Computed values

## La4CoPd [C2/c]
DFT-r2SCAN results
formation energy: -0.2 eV per atom

## Cs3Sc3ZrTe8 [R-3m]
r²SCAN+rVV10 results
formation energy: -1.4 eV per atom

## Mg2Zr3PdPt2Al [Amm2]
DFT-r2SCAN results
formation energy: -0.8 eV per atom

## Cs₂GaBr₅ [I4mm]
r²SCAN+rVV10 results
formation energy: -1.5 eV per atom